First-principles data

In2GaAlN4 (Imm2), -1% (001) biaxial strain; SevenNet-l3i5 (machine-learned potential); atomic volume: 14 A^3/atom